Q: What does DFT (PBEsol) give for L12 TaCo3?
A: The lattice parameter a is 3.597 angstrom, the mass per unit volume is 12.77 g cm⁻³, the nearest-neighbor distance averaged over all atoms is 2.543 angstrom and the minimum atomic pair distance r_min is 2.543 angstrom.
As measured, it has a = 3.61 Å (α cP4) and a density of 12.25 g/cm³ (α, Cu3Au type, X-ray density, metastable phase, X-ray diffraction).

Task: estimate the r2SCAN meta-GGA result for Ga3AlAs3Sb (space group Pm, no. 6).
Answer: lattice parameter a 7.094 angstrom, b-axis lattice constant 4.096 angstrom and c-axis lattice parameter 7.098 angstrom